First-principles data

formula  symmetry  functional  r2SCAN phonon-limited temperature coefficient of resistivity α at 300 K with any correction for spin-orbit coupling [% per K]
rhombohedral SnY2Te  R-3m, no. 166  Ziman's formula (on r2SCAN's electron-phonon coupling, with PBEsol's spin-orbit correction)  0.356